Simulation summary

crystal	system	theory	remark	core-level Ga 2p binding-energy shift (relative to its element's mean in the defect-free film, mean over 8 sites where that is Ga) [eV]	core-level Ga 2p binding-energy shift (relative to its element's mean in the defect-free film, lowest of 8 sites where that is Ga) [eV]	core-level Ga 2p binding-energy shift (relative to its element's mean in the defect-free film, highest of 8 sites where that is Ga) [eV]	core-level Zn 2p binding-energy shift (relative to its element's mean in the defect-free film, mean over 10 sites where that is Zn) [eV]	core-level Zn 2p binding-energy shift (relative to its element's mean in the defect-free film, lowest of 10 sites where that is Zn) [eV]	core-level Zn 2p binding-energy shift (relative to its element's mean in the defect-free film, highest of 10 sites where that is Zn) [eV]
reduced-density amorphous InGaZnO4 (ρ = 4.75 g cm⁻³)	metal atom (of those within 4 Å) whose 1s level changes most at an O vacancy (charge +2)	LAK ΔSCF on r2SCAN geometries	not checked against measurements; a learned potential made the glass; without the cell's charged background, about 0.2 eV higher per unit of positive charge; some sites include a lasting rearrangement of the glass	0.45	-0.48	1.01	0.73	-0.06	1.61